Calculated properties

amorphous In-Ga-Zn-O (In:Ga:Zn = 1:1:4), Zn atom (bonded to 4 O; to 3 O without the defect; 3.87 Å from the defect) at an O vacancy with one H 3.8 Å away (charge -1; as H on metal; the missing O was bonded to 1 In, 1 Ga and 2 Zn; the metals nearest to the vacant site are Zn at 1.6 Å, In at 1.6 Å, Zn at 2.1 Å, Zn at 2.4 Å and Ga at 2.9 Å); LAK on r2SCAN geometries (remark: such values missed their lab check; a learned potential made the glass; it may ionize in a larger cell; metals trap two of the electrons, and in HSE06 such forms are almost never as stable as charge +1); ⁶⁷Zn C_Q: 31.8 MHz
amorphous In-Ga-Zn-O (In:Ga:Zn = 5:1:6), Zn atom (bonded to 3 O; to 4 O without the defect; 2.00 Å from the defect) at an O vacancy holding one H (charge -1; as H on metal; the missing O was bonded to 2 In and 2 Zn; nearest metals Zn at 2.0 Å, In at 2.0 Å, Zn at 2.2 Å, In at 2.4 Å and Zn at 3.1 Å); HSE06 on r2SCAN geometries (remark: such values missed their lab check; a learned potential made the glass; it may ionize in a larger cell; metals trap two of the electrons, and in HSE06 such forms are almost never as stable as charge +1); ⁶⁷Zn C_Q: -15.4 MHz
amorphous In-Ga-Zn-O (In:Ga:Zn = 1:1:2), Zn atom (bonded to 4 O; 3.27 Å from the defect) at interstitial H (charge -1; as a hydroxyl; nearest metals Zn at 2.5 Å, Zn at 2.6 Å, Ga at 2.7 Å, In at 2.9 Å and Zn at 3.0 Å); r2SCAN meta-GGA (remark: such values missed their lab check; a learned potential made the glass; metals trap two of the electrons, and in HSE06 such forms are almost never as stable as charge +1; includes a lasting rearrangement of the glass); ⁶⁷Zn C_Q: 22.2 MHz; η (EFG): 0.35
amorphous In-Ga-Zn-O (In:Ga:Zn = 1:3:6), Zn atom (bonded to 4 O; 2.70 Å from the defect) at interstitial H (charge -1; as a hydroxyl; nearest metals Zn at 2.6 Å, Zn at 2.7 Å, Zn at 2.9 Å, Ga at 3.0 Å and In at 3.2 Å); HSE06 on r2SCAN geometries (remark: such values missed their lab check; a learned potential made the glass; it may ionize in a larger cell; metals trap two of the electrons, and in HSE06 such forms are almost never as stable as charge +1); ⁶⁷Zn C_Q: -11.2 MHz